Calculated properties

2-atom Pt nanocluster on the CH3-capped Si(111) surface, one CH3 per top Si atom, most stable configuration found, no reaction with the surface; GGA-PBEsol (remark: the same calculation in r2SCAN+rVV10 missed its lab check; rests on an intact structure that is metastable against reacting with the surface; the program warned about an electronic state); binding energy per atom relative to free atoms (positive = bound): 2.65 eV
a 6-atom Sb cluster on a free monolayer of MoS2, with one top S in 16 missing, lowest form found, unreacted with the surface; r²SCAN+rVV10 (remark: this method missed its lab check); binding energy per atom relative to free atoms (positive = bound): 2.66 eV
Pt_2 cluster on hydroxylated α-Al2O3(0001) with 15.3 bridging OH groups per nm², most stable configuration found, no reaction with the surface; GGA-PBEsol (remark: the same calculation in r2SCAN+rVV10 missed its lab check; the program warned about an electronic state); binding energy per atom relative to free atoms (positive = bound): 3.06 eV